Simulation summary

Task: estimate the PET-OMat-S (machine-learned potential) result for CsPb4As3 (P4/mmm).
Answer: ΔHf -0.08 eV atom⁻¹

Task: estimate the DFT (PBE) result for YPbPTe (P4/mmm).
Answer: volume 28.9 Å³ per atom

Task: estimate the PW91 result for WIrO₄ (Cmmm).
Answer: ΔHf -1.46 eV atom⁻¹

Q: What does MACE-MPA-0 (machine-learned potential) give for GaScO₃ (R32)?
A: The single-crystal elastic constant C44 is 68.36 GPa, the Poisson's ratio (Hill) is 0.311, the longitudinal acoustic velocity (polycrystalline average) is 7.536 km/s, the transverse sound velocity vt of the polycrystalline aggregate is 3.943 km/s and the Debye temperature (elastic) is 590.6 K.